FeB-type TiSi by SCAN -> density of states within about 0.4 eV of the Fermi level 0.358 states/eV per atom
NbAg in P4/mmm by DFT-PBEsol -> volume 16.8 Å³/atom
Mo2SeTe3 in P-6m2 by rev-vdW-DF2 -> volume 24.3 Å³/atom
TiSnSi2O8 in Cmmm, orthorhombic by DFT (r2SCAN) -> formation energy -2.62 eV/atom